First-principles data

Task: estimate the PBEsol on HSE06 geometries result for molybdenum at an interstitial site (Moᵢ) in GaN (gallium nitride) (charge +1, spin 1/2, about C3v symmetry, nucleus: Ga with 4 N at 1.92 to 2.00 Å and 1 Mo at 2.69 Å, 2.69 Å from the atom with the most spin, mean of 3 alike) (remark: the isotropic part lacks core polarization).
Answer: ⁶⁹Ga isotropic hyperfine coupling 9.30 MHz and axial hyperfine coupling constant b of ⁶⁹Ga (with A∥ = a + 2b) -0.82 MHz